## otherwise H-saturated Si(001)(2×1) containing rebonded SB steps, reaction CH3* + H* → CH4(g) (recombinative desorption) at the two atoms of the upper terrace's last dimer (Ge-CH3 and Ge-H), 4.73 nm² cell
r²SCAN+rVV10 results
R(C-H) in the transition-state geometry, new bond: 1.46 Å
TS bond length of the Ge–C bond that is cleaved: 2.22 Å
TS bond length of the Ge–H bond that is cleaved: 1.92 Å
lower limit of the transition-state imaginary frequency: 1318 cm⁻¹